Simulation summary

Within PBEsol on HSE06 geometries, Se on O's site in monoclinic HfO2 (space group P21/c) (charge -1, spin 1/2, on the O site with 3 Hf at a mean 2.08 Å, about C1 symmetry, nucleus: Hf with 6 O at 2.13 to 2.25 Å and 1 Se at 2.47 Å, with the most spin) (remark: hardly checked against measurements for such a metal; the orbital term is left out, and may be large; the isotropic part lacks core polarization) is found to have an isotropic component of the ¹⁷⁷Hf hyperfine tensor of -5.03 MHz and a ¹⁷⁷Hf anisotropic hyperfine parameter b (A∥ = a + 2b) of -5.68 MHz.